Relaxed structures from a DFT study of a Ga vacancy near the interface of SiO2 on the polar faces of GaN

They can include metastable forms and reference structures, such as a clean host or a free molecule. Learned potentials proposed many of the starting structures, and made any amorphous part.

A periodic cell (Ga78H6N75O73Si33, charge -2, net moment 1 μB), relaxed in r2SCAN:
265
Lattice="11.4786 0 0 -0.4415 11.4701 0 0.483 -0.349 25.1699" pbc="T T T"
N 2.092 8.825 0.286
N 8.487 7.216 0.509
N 4.67 11.4 0.475
N 9.384 4.203 0.71
N 3.236 5.764 0.729
N 0.126 6.502 0.72
N 5.498 7.983 0.703
N 1.887 0.463 0.835
N 6.247 4.888 0.761
N 7.723 10.382 0.844
N 10.318 1.214 0.932
N 7.211 1.943 0.917
N 1.02 3.488 0.869
N 10.687 9.601 0.86
N 4.101 2.734 0.983
Ga 1.928 7.162 1.208
Ga 10.263 7.761 1.24
Ga 8.01 5.467 1.257
Ga 7.153 8.569 1.332
Ga 1.077 10.06 1.293
Ga 6.781 0.119 1.414
Ga 3.691 0.885 1.372
Ga 8.986 2.462 1.45
Ga 2.775 4.044 1.439
Ga 11.134 4.774 1.353
Ga 5.015 6.291 1.37
Ga 0.58 1.715 1.503
Ga 5.879 3.202 1.527
Ga 9.449 10.91 1.511
N 1.918 7.083 3.235
N 3.693 0.915 3.347
N 11.163 4.748 3.327
N 8.075 5.518 3.265
N 5.011 6.277 3.332
N 10.27 7.797 3.253
N 7.223 8.562 3.302
N 1.039 10.09 3.28
N 6.774 0.15 3.368
N 0.603 1.698 3.433
N 8.97 2.465 3.408
N 2.782 4.009 3.383
N 9.428 10.872 3.441
N 5.885 3.21 3.451
N 4.133 9.358 3.473
Ga 3.235 5.82 3.926
Ga 0.156 6.558 3.876
Ga 8.525 7.288 3.93
Ga 5.42 8.096 3.908
Ga 2.406 8.851 3.909
Ga 10.768 9.562 3.932
Ga 1.931 0.382 3.96
Ga 10.306 1.193 4.025
Ga 7.208 1.923 4.015
Ga 4.097 2.704 3.994
Ga 1.018 3.5 3.99
Ga 9.392 4.271 3.96
Ga 6.327 5.026 3.973
Ga 7.646 10.329 3.981
Ga 4.56 11.084 3.981
N 1.915 0.403 5.933
N 1.018 3.483 5.939
N 9.392 4.262 5.927
N 6.33 5.015 5.94
N 3.251 5.792 5.896
N 0.15 6.542 5.876
N 8.532 7.292 5.914
N 5.472 8.052 5.943
N 2.347 8.845 5.931
N 10.762 9.581 5.908
N 10.309 1.185 5.987
N 7.205 1.938 5.964
N 4.101 2.719 5.959
N 7.657 10.343 5.952
N 4.578 11.144 5.983
Ga 8.966 2.472 6.545
Ga 2.781 4.026 6.531
Ga 11.167 4.762 6.513
Ga 1.926 7.062 6.5
Ga 10.296 7.809 6.523
Ga 4.136 9.329 6.515
Ga 9.434 10.839 6.546
Ga 6.783 0.152 6.583
Ga 3.675 0.921 6.554
Ga 0.616 1.692 6.56
Ga 5.884 3.234 6.552
Ga 8.075 5.529 6.589
Ga 5.011 6.293 6.565
Ga 7.213 8.56 6.577
Ga 1.034 10.094 6.566
N 1.951 7.055 8.444
N 3.668 0.926 8.518
N 0.63 1.69 8.546
N 8.953 2.461 8.491
N 5.877 3.239 8.515
N 2.759 4.034 8.485
N 11.158 4.742 8.472
N 5.018 6.282 8.548
N 10.285 7.814 8.494
N 4.154 9.328 8.547
N 9.458 10.833 8.514
N 6.8 0.154 8.55
N 8.061 5.519 8.574
N 7.231 8.571 8.559
N 1.036 10.108 8.56
Ga 10.292 1.182 9.043
Ga 0.182 6.544 8.999
Ga 7.192 1.958 9.145
Ga 4.08 2.748 9.057
Ga 1.015 3.508 9.13
Ga 9.4 4.229 9.136
Ga 2.365 8.811 9.123
Ga 4.572 11.141 9.102
Ga 1.943 0.402 9.196
Ga 6.289 4.999 9.238
Ga 3.245 5.794 9.169
Ga 8.539 7.297 9.2
Ga 5.484 8.044 9.191
Ga 10.768 9.559 9.201
Ga 7.7 10.352 9.183
N 4.018 2.779 10.948
N 0.241 6.541 10.875
N 10.291 1.188 10.954
N 7.157 1.96 11.105
N 9.387 4.199 11.087
N 3.257 5.792 11.099
N 2.393 8.819 11.089
N 7.76 10.377 11.134
N 4.556 11.168 11.092
N 0.956 3.499 11.156
N 8.534 7.278 11.197
N 5.508 8.064 11.238
N 10.811 9.494 11.225
N 1.963 0.421 11.296
N 6.239 4.969 11.266
Ga 0.537 1.668 11.519
Ga 4.152 9.36 11.46
Ga 11.129 4.865 11.601
Ga 6.814 0.159 11.715
Ga 3.785 1.061 11.732
Ga 8.954 2.411 11.712
Ga 5.751 3.131 11.721
Ga 10.371 7.623 11.656
Ga 9.55 10.889 11.733
Ga 2.764 4.034 11.779
Ga 8.044 5.454 11.768
Ga 1.919 7.022 11.78
Ga 7.287 8.63 11.9
Ga 1.098 10.041 11.904
Ga 4.937 6.289 11.962
O 10.667 6.006 13.085
O 4.883 2.019 13.203
O 10.754 0.039 13.325
H 2.737 3.946 13.303
H 1.713 6.924 13.288
O 6.118 11.226 13.436
O 8.89 1.917 13.458
O 8.197 5.279 13.559
O 1.419 9.705 13.65
O 7.413 8.93 13.706
O 4.774 6.373 13.796
Si 9.618 5.544 14.248
Si 9.719 0.825 14.316
Si 6.978 10.314 14.444
Si 4.942 2.385 14.805
O 6.044 3.595 14.874
Si 2.317 9.465 14.946
O 8.293 11.157 14.942
O 10.116 4.204 14.982
O 3.134 8.066 14.955
O 3.435 10.654 14.98
Si 3.901 6.65 15.128
O 3.489 2.881 15.315
O 2.788 5.455 15.318
O 9.613 6.791 15.286
O 10.551 1.62 15.467
O 5.399 1.155 15.742
O 0.957 3.45 15.685
O 5.955 10.134 15.706
Si 10.865 3.14 15.936
Si 2.468 3.985 15.921
O 7.347 5.798 16.022
Si 4.645 11.045 15.994
Si 6.759 4.272 16.166
O 1.438 9.53 16.286
Si 8.492 6.904 16.434
O 4.757 6.737 16.545
O 8.128 8.475 16.647
O 7.883 3.25 16.707
O 10.413 9.865 16.855
O 5.601 4.394 17.299
O 10.327 3.285 17.479
O 2.619 4.063 17.505
Si 0.412 9.59 17.504
Si 8.935 9.621 17.486
O 4.15 10.789 17.508
O 7.995 10.921 17.695
Si 5.242 5.883 17.861
O 9.089 6.43 17.86
Si 8.794 3.152 18.056
O 0.457 8.178 18.313
O 0.839 10.821 18.487
O 6.577 6.381 18.681
O 8.527 1.77 18.832
Si 2.7 4.831 18.909
O 4.036 5.76 18.922
Si 4.797 -0.196 19.046
Si 7.931 0.277 19.012
O 9.291 9.158 19.001
O 8.339 4.324 19.089
O 1.414 5.787 19.121
Si 8.116 5.936 19.066
O 6.34 0.268 19.155
O 3.913 1.146 19.275
Si 0.948 7.274 19.576
Si 1.123 -0.163 20.04
O 2.804 3.63 19.96
O 3.949 10.03 20.018
O 2.248 7.987 20.208
O 1.594 1.362 20.319
Si 3.068 2.079 20.313
O 8.066 11.024 20.347
O 8.572 6.6 20.448
Si 9.369 10.069 20.352
O 10.607 11.105 20.417
O 11.188 7.073 20.612
Si 2.799 9.324 20.952
O 1.568 10.375 20.994
Si 9.75 7.327 21.309
O 9.483 8.922 21.459
O 3.944 2.197 21.655
O 5.359 0.064 22.281
O 3.158 8.913 22.47
Si 4.832 1.484 22.8
O 9.632 6.722 22.813
O 0.972 7.667 23.335
O 5.763 8.957 23.387
O 4.885 4.44 23.52
O 11.065 4.598 23.547
O 6.05 2.248 23.556
O 9.786 2.237 23.622
O 8.357 4.399 23.632
O 2.325 5.107 23.57
O 6.977 6.588 23.621
O 7.821 -0.245 23.745
Ga 5.631 10.689 23.707
O 1.124 1.257 23.762
O 4.318 6.913 23.798
Si 2.138 8.704 23.775
O 8.383 8.651 23.826
O 1.544 10.251 23.783
O 9.932 10.679 23.828
O 3.689 1.03 23.918
Ga 0.742 5.947 23.925
Ga 6.587 4.038 23.987
Si 8.515 7.058 23.952
Ga 10.866 0.915 24.131
Si 9.792 3.779 24.055
Si 3.785 5.418 24.104
Si 2.296 0.286 24.245
Si 5.74 7.598 24.179
Si 8.465 10.183 24.244
H 1.514 3.082 25.015
H 11.122 9.376 25.013
H 7.663 1.558 25.06
H 4.661 2.404 25.137

A periodic cell (Ga78H6N75O73Si33, net moment 1 μB), relaxed in r2SCAN:
265
Lattice="11.4786 0 0 -0.4415 11.4701 0 0.483 -0.349 25.1699" pbc="T T T"
N 8.499 7.21 0.469
N 9.427 4.134 0.672
N 0.158 6.436 0.733
N 5.516 7.977 0.654
N 1.095 3.396 0.85
N 6.285 4.859 0.75
N 3.236 5.824 0.789
N 10.834 9.532 0.849
N 2.023 0.248 0.867
N 10.433 1.147 0.884
N 7.21 1.828 0.93
N 7.782 10.387 0.874
N 4.139 2.673 0.982
Ga 8.07 5.424 1.237
Ga 10.309 7.722 1.247
Ga 7.203 8.554 1.321
N 4.548 10.892 1.323
Ga 9.046 2.371 1.408
Ga 11.184 4.689 1.367
Ga 5.058 6.271 1.371
Ga 1.867 7.271 1.402
Ga 1.341 9.753 1.428
Ga 3.725 0.862 1.537
Ga 0.71 1.577 1.478
Ga 5.926 3.161 1.533
Ga 2.825 4.028 1.455
Ga 9.582 10.843 1.503
Ga 6.799 0.032 1.571
N 3.827 9.917 1.903
N 8.129 5.507 3.238
N 11.217 4.721 3.326
N 5.054 6.299 3.323
N 10.319 7.777 3.256
N 7.272 8.568 3.281
N 4.175 9.47 3.328
N 0.67 1.671 3.41
N 9.036 2.443 3.37
N 2.837 4.008 3.386
N 1.96 7.048 3.39
N 1.097 10.075 3.395
N 9.503 10.848 3.431
N 6.87 0.164 3.5
N 3.718 0.957 3.486
N 5.937 3.213 3.453
Ga 0.178 6.522 3.943
Ga 8.575 7.273 3.935
Ga 5.497 8.098 3.903
Ga 1.962 0.374 4.048
Ga 10.37 1.177 4.027
Ga 1.07 3.472 4.001
Ga 9.443 4.248 3.956
Ga 6.382 5.031 3.977
Ga 3.288 5.796 3.981
Ga 2.414 8.832 4.02
Ga 10.821 9.54 3.978
Ga 7.739 10.325 4.032
Ga 7.289 1.955 4.059
Ga 4.149 2.739 4.061
Ga 4.643 11.2 4.102
N 1.06 3.48 5.946
N 9.432 4.26 5.92
N 6.371 5.034 5.936
N 3.302 5.789 5.931
N 0.179 6.539 5.918
N 8.562 7.294 5.911
N 5.487 8.091 5.896
N 10.806 9.572 5.944
N 1.948 0.406 5.998
N 10.353 1.185 5.986
N 7.251 1.959 5.995
N 4.15 2.737 6.005
N 2.427 8.853 5.972
N 7.715 10.341 5.983
N 4.619 11.138 6.033
Ga 11.203 4.752 6.545
Ga 1.966 7.055 6.534
Ga 6.846 0.165 6.616
Ga 3.706 0.938 6.602
Ga 0.647 1.699 6.609
Ga 9.018 2.476 6.577
Ga 5.932 3.258 6.592
Ga 2.813 4.03 6.575
Ga 8.12 5.528 6.606
Ga 5.054 6.309 6.582
Ga 10.322 7.807 6.564
Ga 7.25 8.564 6.595
Ga 4.186 9.338 6.622
Ga 1.074 10.095 6.617
Ga 9.489 10.844 6.59
N 3.7 0.936 8.546
N 8.992 2.47 8.514
N 5.912 3.258 8.539
N 2.782 4.05 8.51
N 11.187 4.747 8.495
N 1.979 7.07 8.468
N 10.311 7.82 8.518
N 9.493 10.845 8.544
N 6.835 0.166 8.567
N 0.658 1.702 8.581
N 8.095 5.525 8.583
N 5.054 6.306 8.552
N 7.254 8.576 8.565
N 4.19 9.337 8.591
N 1.071 10.11 8.594
Ga 0.208 6.551 9.031
Ga 10.323 1.192 9.091
Ga 4.108 2.765 9.075
Ga 4.608 11.16 9.141
Ga 1.973 0.41 9.233
Ga 7.227 1.972 9.169
Ga 1.043 3.521 9.174
Ga 9.43 4.238 9.173
Ga 3.279 5.81 9.192
Ga 8.566 7.304 9.225
Ga 5.519 8.051 9.245
Ga 2.395 8.817 9.177
Ga 10.795 9.563 9.237
Ga 7.731 10.358 9.208
Ga 6.32 5.019 9.263
N 0.264 6.556 10.903
N 10.316 1.202 10.999
N 4.032 2.8 10.952
N 7.177 1.975 11.119
N 9.406 4.213 11.122
N 3.284 5.813 11.112
N 2.425 8.834 11.132
N 4.576 11.189 11.104
N 0.977 3.521 11.191
N 8.554 7.29 11.207
N 10.824 9.504 11.24
N 7.778 10.386 11.153
N 1.983 0.433 11.322
N 6.253 4.993 11.283
N 5.528 8.078 11.268
Ga 0.564 1.69 11.547
Ga 4.183 9.387 11.513
Ga 11.147 4.887 11.642
Ga 6.836 0.176 11.735
Ga 3.806 1.082 11.744
Ga 8.969 2.422 11.748
Ga 5.768 3.151 11.721
Ga 10.39 7.634 11.696
Ga 2.792 4.056 11.798
Ga 8.058 5.473 11.79
Ga 1.944 7.031 11.812
Ga 9.565 10.895 11.766
Ga 7.31 8.637 11.923
Ga 1.105 10.05 11.922
Ga 4.947 6.308 12.004
O 10.653 6.058 13.11
O 4.894 2.05 13.181
H 2.786 3.986 13.322
H 1.739 6.892 13.316
O 10.72 0.015 13.377
O 6.078 11.159 13.423
O 8.84 1.884 13.475
O 8.18 5.33 13.584
O 7.417 8.9 13.732
O 1.322 9.641 13.662
O 4.716 6.424 13.831
Si 9.674 0.806 14.348
Si 9.606 5.57 14.27
Si 6.945 10.278 14.455
Si 4.928 2.427 14.776
O 3.405 10.651 14.849
O 5.999 3.658 14.863
O 10.109 4.197 14.938
Si 2.262 9.478 14.939
O 3.044 8.065 15.042
O 8.236 11.145 14.97
Si 3.841 6.661 15.17
O 3.467 2.864 15.314
O 2.759 5.436 15.372
O 9.599 6.775 15.353
O 10.489 1.617 15.501
O 5.433 1.171 15.639
O 0.928 3.422 15.671
O 5.888 10.114 15.697
Si 10.832 3.143 15.923
Si 2.436 3.951 15.934
Si 4.599 11.083 15.868
O 7.284 5.828 16.048
Si 6.704 4.302 16.174
O 1.407 9.665 16.289
Si 8.438 6.919 16.454
O 4.692 6.747 16.593
O 8.068 8.494 16.632
O 7.831 3.273 16.701
O 10.319 9.955 16.747
O 5.539 4.392 17.309
Si 0.283 9.581 17.411
Si 8.868 9.674 17.415
O 4.002 10.978 17.362
O 10.287 3.337 17.462
O 2.56 3.973 17.531
O 7.908 10.949 17.653
Si 5.146 5.864 17.892
O 8.984 6.469 17.909
Si 8.759 3.177 18.035
O 0.194 8.063 18.022
O 0.679 10.68 18.56
O 6.465 6.354 18.748
O 8.536 1.783 18.817
Si 4.71 -0.018 18.874
Si 7.853 0.329 18.939
Si 2.574 4.8 18.901
O 3.916 5.722 18.935
O 9.272 9.245 18.94
O 6.262 0.393 19.011
O 1.261 5.752 19.038
O 8.273 4.317 19.09
Si 8.012 5.919 19.083
O 3.847 1.294 19.266
Si 0.754 7.265 19.319
O 2.079 8.105 19.711
O 3.869 10.146 19.764
O 2.628 3.655 20.033
Si 1.01 -0.221 20.08
O 1.488 1.308 20.296
Si 2.918 2.098 20.335
Si 9.255 10.095 20.318
O 7.913 11.024 20.309
O 8.488 6.555 20.482
O 11.101 7.206 20.507
Si 2.721 9.321 20.532
O 10.506 11.093 20.532
O 1.538 10.326 21.005
Si 9.664 7.357 21.25
O 9.263 8.926 21.414
O 5.547 0.308 21.835
O 3.69 2.132 21.762
O 3.361 8.637 21.843
Si 4.821 1.479 22.709
O 9.64 6.815 22.798
Ga 6.022 10.615 22.758
O 1.384 7.491 23.332
Si 2.753 8.293 23.283
O 5.592 8.998 23.284
O 5.895 2.409 23.465
O 11.061 4.646 23.489
O 5.057 4.918 23.546
O 6.964 6.653 23.547
O 1.379 0.491 23.619
O 10.125 2.176 23.579
O 8.402 4.233 23.582
O 2.393 4.955 23.623
O 7.811 -0.256 23.731
O 8.224 8.693 23.837
O 9.933 10.609 23.815
O 4.011 0.662 23.897
Si 8.515 7.109 23.93
O 4.014 7.218 23.913
Si 9.878 3.704 24.016
Ga 6.619 4.079 23.976
Ga 0.822 5.849 23.975
Ga 11.114 0.768 24.097
O 2.563 9.707 24.064
Si 3.754 5.489 24.21
Si 5.769 7.674 24.151
Si 2.666 -0.163 24.297
Si 8.481 10.196 24.304
H 1.622 3.058 24.996
H 11.307 9.301 25.003
H 7.641 1.421 25.078
H 4.701 2.282 25.135

A periodic cell (Ga78H6N75O73Si33, net moment 3 μB), relaxed in r2SCAN:
265
Lattice="11.4786 0 0 -0.4415 11.4701 0 0.483 -0.349 25.1699" pbc="T T T"
N 2.013 8.756 0.282
N 8.462 7.219 0.513
N 4.674 11.393 0.478
N 9.375 4.2 0.702
N 3.228 5.736 0.732
N 0.106 6.488 0.709
N 1.891 0.454 0.819
N 6.237 4.889 0.759
N 5.452 7.998 0.755
N 10.703 9.576 0.837
N 7.728 10.37 0.841
N 10.316 1.203 0.914
N 7.211 1.944 0.905
N 1.014 3.476 0.853
N 4.106 2.725 0.972
Ga 8.003 5.455 1.265
Ga 1.886 7.037 1.262
Ga 10.239 7.742 1.253
Ga 7.16 8.568 1.346
Ga 1.029 10.102 1.318
Ga 6.795 0.124 1.403
Ga 3.695 0.89 1.367
Ga 8.986 2.453 1.445
Ga 2.769 4.007 1.44
Ga 11.118 4.746 1.358
Ga 5.003 6.254 1.391
Ga 0.569 1.709 1.495
Ga 5.88 3.196 1.526
Ga 9.452 10.904 1.502
N 1.905 7.047 3.244
N 10.265 7.778 3.249
N 3.685 0.89 3.337
N 11.155 4.725 3.319
N 8.066 5.5 3.264
N 4.999 6.247 3.341
N 7.219 8.543 3.306
N 1.035 10.071 3.274
N 6.771 0.128 3.355
N 0.598 1.675 3.419
N 8.965 2.445 3.398
N 5.876 3.187 3.444
N 2.773 3.982 3.376
N 9.427 10.852 3.426
N 4.13 9.314 3.569
Ga 0.126 6.522 3.906
Ga 8.525 7.261 3.946
Ga 2.324 8.801 3.949
Ga 10.747 9.542 3.948
Ga 1.921 0.375 3.978
Ga 10.3 1.175 4.031
Ga 7.207 1.91 4.019
Ga 4.09 2.689 4.008
Ga 1.007 3.476 3.999
Ga 9.383 4.248 3.969
Ga 6.327 4.991 3.99
Ga 3.229 5.774 3.958
Ga 5.475 8.01 3.964
Ga 7.649 10.315 3.992
Ga 4.575 11.13 4
N 1.904 0.377 5.929
N 1.005 3.459 5.933
N 9.381 4.244 5.922
N 6.316 4.994 5.941
N 3.237 5.761 5.907
N 0.138 6.518 5.881
N 8.52 7.272 5.914
N 5.452 8.034 5.942
N 2.349 8.823 5.918
N 10.758 9.556 5.905
N 7.646 10.322 5.946
N 10.297 1.162 5.978
N 7.187 1.913 5.956
N 4.084 2.692 5.96
N 4.561 11.104 5.963
Ga 8.951 2.452 6.548
Ga 11.157 4.729 6.539
Ga 1.913 7.029 6.521
Ga 10.284 7.787 6.545
Ga 6.775 0.131 6.594
Ga 3.656 0.897 6.577
Ga 0.603 1.671 6.576
Ga 5.868 3.211 6.567
Ga 2.757 3.992 6.564
Ga 8.064 5.506 6.604
Ga 4.995 6.258 6.593
Ga 7.21 8.543 6.596
Ga 4.126 9.306 6.577
Ga 1.02 10.08 6.593
Ga 9.427 10.818 6.558
N 1.937 7.038 8.447
N 6.776 0.132 8.547
N 3.648 0.896 8.524
N 0.615 1.663 8.534
N 8.93 2.447 8.477
N 5.852 3.22 8.514
N 2.725 4.004 8.506
N 11.149 4.709 8.484
N 10.273 7.792 8.5
N 9.444 10.805 8.508
N 8.042 5.501 8.569
N 4.996 6.262 8.554
N 7.211 8.551 8.558
N 4.136 9.308 8.556
N 1.024 10.087 8.568
Ga 10.277 1.167 9.03
Ga 0.167 6.514 9.014
Ga 7.173 1.943 9.147
Ga 4.057 2.724 9.076
Ga 9.382 4.213 9.142
Ga 4.553 11.124 9.137
Ga 1.914 0.392 9.244
Ga 0.984 3.454 9.197
Ga 3.221 5.764 9.192
Ga 8.523 7.275 9.213
Ga 5.468 8.02 9.218
Ga 2.345 8.789 9.154
Ga 10.754 9.535 9.221
Ga 7.686 10.334 9.187
Ga 6.273 4.976 9.252
N 10.239 1.178 10.908
N 0.23 6.515 10.879
N 3.991 2.755 10.958
N 7.131 1.95 11.094
N 9.363 4.198 11.082
N 3.23 5.76 11.114
N 2.381 8.792 11.103
N 7.748 10.361 11.134
N 4.54 11.145 11.119
N 0.906 3.425 11.222
N 8.517 7.262 11.19
N 5.491 8.044 11.239
N 1.933 0.402 11.3
N 6.22 4.949 11.264
N 10.795 9.48 11.258
Ga 4.136 9.335 11.496
Ga 11.111 4.837 11.619
Ga 6.804 0.154 11.713
Ga 0.439 1.569 11.718
Ga 8.926 2.409 11.681
Ga 5.724 3.113 11.736
Ga 10.356 7.589 11.686
Ga 9.544 10.901 11.697
Ga 3.754 1.042 11.753
Ga 2.724 3.994 11.804
Ga 8.021 5.442 11.778
Ga 1.899 6.993 11.799
Ga 7.277 8.609 11.9
Ga 1.099 10.027 11.922
Ga 4.918 6.261 11.97
O 10.632 6.037 13.07
O 10.956 0.316 13.205
O 4.884 2.03 13.209
H 2.738 3.934 13.328
H 1.681 6.924 13.306
O 8.929 1.977 13.443
O 6.638 -0.179 13.451
O 8.177 5.3 13.568
O 7.402 8.923 13.695
O 1.45 9.754 13.668
O 4.795 6.372 13.794
Si 9.815 0.916 14.269
Si 9.599 5.575 14.252
Si 7.065 10.342 14.413
Si 4.956 2.417 14.811
O 8.488 11.109 14.761
O 6.05 3.634 14.868
O 3.154 8.075 14.917
Si 2.374 9.492 14.945
O 3.535 10.642 14.946
O 10.128 4.24 14.968
Si 3.921 6.666 15.123
O 3.501 2.898 15.325
O 2.808 5.476 15.317
O 9.614 6.824 15.282
O 10.568 1.67 15.484
O 5.434 1.193 15.74
O 0.97 3.49 15.67
O 6.085 10.224 15.714
Si 10.883 3.198 15.94
Si 2.483 4.009 15.919
O 7.352 5.84 16.028
Si 4.726 11.075 15.968
Si 6.765 4.312 16.161
O 1.518 9.574 16.3
Si 8.499 6.944 16.436
O 4.77 6.778 16.539
O 8.159 8.521 16.646
O 7.895 3.295 16.701
O 10.463 9.883 16.82
O 5.606 4.432 17.296
O 10.342 3.353 17.478
O 2.616 4.086 17.505
Si 0.451 9.597 17.483
Si 8.991 9.657 17.47
O 4.205 10.808 17.474
O 8.075 10.978 17.665
Si 5.245 5.921 17.855
O 9.092 6.472 17.866
Si 8.808 3.203 18.048
O 0.457 8.163 18.261
O 0.858 10.802 18.507
O 6.575 6.42 18.686
O 8.563 1.817 18.823
Si 2.709 4.858 18.901
O 4.03 5.806 18.909
Si 4.85 -0.166 19.002
Si 7.982 0.32 18.98
O 9.356 9.205 18.99
O 6.39 0.295 19.125
O 8.34 4.362 19.09
O 1.409 5.791 19.146
Si 8.111 5.97 19.06
O 3.953 1.162 19.263
Si 0.94 7.289 19.542
Si 1.155 -0.14 20.041
O 2.844 3.658 19.954
O 4.007 10.047 19.974
O 2.24 8.035 20.145
O 1.618 1.392 20.287
Si 3.093 2.103 20.279
Si 9.401 10.104 20.346
O 8.109 11.069 20.324
O 8.57 6.629 20.451
O 10.657 11.113 20.474
O 11.201 7.131 20.623
Si 2.836 9.354 20.864
O 1.644 10.435 21.005
Si 9.745 7.362 21.293
O 9.463 8.952 21.463
O 3.943 2.217 21.646
O 5.365 0.086 22.275
O 3.188 8.873 22.385
Si 4.828 1.508 22.78
O 9.625 6.747 22.812
O 0.976 7.675 23.408
O 5.705 8.993 23.447
O 4.902 4.509 23.492
O 11.053 4.583 23.531
O 9.759 2.232 23.626
O 6.031 2.272 23.564
O 8.351 4.433 23.64
O 2.318 5.118 23.564
Si 2.174 8.71 23.648
O 7.849 -0.228 23.749
O 1.114 1.228 23.744
O 6.935 6.603 23.685
Ga 5.659 10.742 23.693
O 8.332 8.647 23.822
O 1.623 10.239 23.777
O 9.951 10.648 23.844
O 3.693 1.05 23.914
Ga 0.723 5.915 23.913
O 4.258 6.962 23.865
Si 8.499 7.057 23.944
Si 9.775 3.775 24.047
Ga 6.582 4.05 23.974
Ga 10.85 0.906 24.106
Si 3.774 5.428 24.101
Si 2.309 0.296 24.224
Si 5.706 7.624 24.203
Si 8.472 10.173 24.237
H 7.668 1.563 25.048
H 1.506 3.071 24.999
H 11.123 9.353 24.99
H 4.673 2.391 25.126
